{"formula": "amorphous InGaZnO₄ (a-InGaZnO₄)", "case": "O atom (bonded to 1 Ga and 2 Zn; 3.21 Å from the defect) at interstitial H (charge -1; as a hydroxyl; nearest metals Zn at 2.3 Å, Zn at 2.5 Å, Zn at 2.6 Å, In at 2.7 Å and Ga at 3.3 Å)", "xc": "DFT-r2SCAN", "remark": "such values missed their lab check; a learned potential made the glass; it may ionize in a larger cell; metals trap two of the electrons, and in HSE06 such forms are almost never as stable as charge +1", "electric quadrupole coupling constant C_Q of the O-17 nucleus [MHz]": 4.63, "electric field gradient asymmetry parameter": 0.73}